Calculated properties

At the r2SCAN+rVV10 level, a Cl atom (bonded to 2 Ga of the surface) of reacted TaCl5 (split into Cl4Ta (on Ga and O) and Cl (on Ga)) on clean (010) surface of β-Ga₂O₃ (at a coverage of 0.73/nm²) (remark: the surface is metastable, as it has a lower form; other products may be lower) shows a minimum Cl–Ga bond distance to the substrate of 2.29 Å, a Cl-Ga bond length to surface (max) of 2.34 Å and a height along the surface normal, measured from the adsorbate-free slab's topmost heavy atom of 1.6 Å.